Mo(NH2)I4* rearrangement to Mo(HI)(NH)I3* over Mo/N-terminated β-Mo2N(001) | harmonic transition-state theory on rev-vdW-DF2 (remark: this method missed its lab check on barriers; only an estimate, as no saddle converged) | log10 of the forward rate constant in s⁻¹ (200 °C) -2.0 | log10 of the forward rate constant in s⁻¹ (300 °C) 0.9 | log10 of the forward rate constant in s⁻¹ (400 °C) 3.0